Calculated properties

tetragonal ordered BTa0.5Nb0.5O4 in I-4m2, #119, (1,1) superlattice | DFT (PBEsol) | density ρ 6.631 g/cm^3 | average distance from each atom to its closest neighbor 1.565 Å | lattice parameter a 6.222 Å | cell parameter along the c axis 5.478 Å | average distance between Ta and its 8 nearest neighbours 2.068 Å | average distance between Nb and its 8 nearest neighbours 2.069 Å
tetragonal ordered Sn0.5Si0.25Ge0.25C in P-4m2, #115, (2,2) superlattice | WC | calculated E_gap 1.15 eV
WSSe in P-6m2 | PBE+D3(BJ) (remark: doubtful) | average ε∞ 12.54 | mean long-wavelength refractive index 3.541
orthorhombic PdPtNi2Zn4 intermetallic in Pmmm, #47, (1,1) superlattice | DFT (PBE) | E_form -0.39 eV per atom
calcium chloride CaCl2, 2D slab, double layer, interlayer rotation 180°, Cl–Cl eclipsed across the interface | r²SCAN+D3(BJ) | ionization potential 8.47 eV
platinum selenide PtSe2, 2D slab | DFT (LDA) | ionization potential 5.90 eV
Bi2Te3, sheet | r²SCAN+D3(BJ) | calculated minimum direct band gap 1.486 eV
PtSeTe, sheet, two layers, turned 180°, Te over Te | DFT (LDA) (remark: doubtful) | electron work function 5.16 eV
ZrTiSi2 in Pmc21, 4 + 4 superlattice | DFT (PBEsol) | average distance between Zr and its 7 nearest neighbours 2.742 Å
hexagonal RuOs intermetallic in P-6m2, #187, (3,3) superlattice | PW91 | cell volume per atom 14.1 Å³ per atom
monoclinic ordered SiTe0.5S1.5 in C2, #5 | DFT (PBE) | cell volume per atom 26.5 Å³ per atom
trigonal SbAlNAs in P3m1, #156 | DFT (PBEsol) | density ρ 4.900 g/cm^3 | average distance from each atom to its closest neighbor 2.146 Å | lattice parameter a 3.964 Å | cell parameter along the c axis 5.920 Å | average distance between Sb and its 3 nearest neighbours 2.316 Å
orthorhombic TiVSiGe in Pmmm, #47, (2,2) superlattice | DFT (PBEsol) | electronic DOS in a window of about ±0.4 eV centered on the Fermi energy 0.649 states/eV per atom
indium selenide InSe, 2D slab, parallel-stacked bilayer with Se in the hollow position | HSEsol | calculated E_gap 1.68 eV
HfZrSnSiO8 in Pmm2, 2 + 2 superlattice | MACE-MPA-0 (machine-learned potential) | bulk elastic modulus 195 GPa
Sb2Se2Te, 2D slab | DFT (r2SCAN) (remark: doubtful) | CBM depth below vacuum 4.08 eV
orthorhombic ordered PdGe0.5Si0.5 in Pmn2_1, #31 | revPBE (remark: doubtful: it includes the strain energy of another functional's geometry) | E_form -0.46 eV per atom
trigonal ordered Na0.5Li0.5Te0.5Se0.5 in P3m1, #156, (4,4) superlattice | DFT (PBEsol) | E_form -0.72 eV per atom
triclinic Pt3PdSi2Ge2 in P1, #1, (2,2) superlattice | PET-OMat-S (machine-learned potential) | bulk elastic modulus 146 GPa
TiSe2, sheet | optB88-vdW | electronic DOS in a window of about ±0.2 eV centered on the Fermi energy 0.300 states/eV per atom
iron bromide FeBr2, 2D slab, bilayer, 0° twist, Br atop Fe | r²SCAN+rVV10 | electron work function 5.26 eV
orthorhombic TaNbCTe in Imm2, #44 | PET-OMAD-S (machine-learned potential) | E_form -0.05 eV per atom
triclinic ordered Ge0.5Sn0.25Si0.25O2 in P1, #1, (1,1) superlattice | DFT (PBE) | average ε∞ 2.863 | mean long-wavelength refractive index 1.692
cubic GaSb | DFT (r2SCAN) | bulk elastic modulus 53 GPa [measured: bulk modulus = 57 GPa (zincblende)]